DFT results

1. NbO<sub>2</sub> (C2/m), (001) facet, d<sub>slab</sub> = 18.9 Å: GGA-PBE vacuum work function 2.55 eV
2. Ti<sub>2</sub>CSi (Imm2), (100) facet, d<sub>slab</sub> = 7.3 Å: DFT-LDA vacuum work function 4.10 eV
3. CuInAl, thin (110)-oriented layer, around 9 angstroms thick, outermost indium swapped out for thallium: GGA-PBEsol vacuum work function 4.29 eV
4. PbBi (P2<sub>1</sub>/m), (010) facet, d<sub>slab</sub> = 4.5 Å: GGA-PBEsol vacuum work function 3.85 eV
5. Ni<sub>3</sub>Sn<sub>2</sub>Sb<sub>2</sub> (C2/m), (001) facet, d<sub>slab</sub> = 15.4 Å: GGA-PBE vacuum work function 4.42 eV
6. TiVCo<sub>2</sub>Si<sub>2</sub> (P2<sub>1</sub>/m), (010) facet, d<sub>slab</sub> = 3.6 Å: GGA-PBEsol vacuum work function 4.71 eV
7. TiGe<sub>2</sub>, thin (001)-oriented layer, around 11 angstroms thick, outermost titanium swapped out for molybdenum: r²SCAN vacuum work function 4.54 eV
8. TiTaCo<sub>2</sub>Si<sub>2</sub> (Pmn2<sub>1</sub>), (100) facet, d<sub>slab</sub> = 7.3 Å: GGA-PBE vacuum work function 4.54 eV
9. TaB (Cmcm), (001) surface, 9.4 Å film: r²SCAN vacuum work function 3.58 eV; vs experiment: TaB (Cmcm): work function 2.89 eV
10. RbKRe<sub>4</sub>As<sub>4</sub> (C2/m), (010) facet, d<sub>slab</sub> = 7.9 Å: GGA-PBEsol vacuum work function 4.19 eV
11. orthorhombic TiNiSi, (100) facet, d<sub>slab</sub> = 6.2 Å: DFT-LDA vacuum work function 4.69 eV
12. VB<sub>2</sub>, thin (11-20)-oriented layer, around 8 angstroms thick, outermost vanadium swapped out for tantalum: DFT-LDA vacuum work function 4.91 eV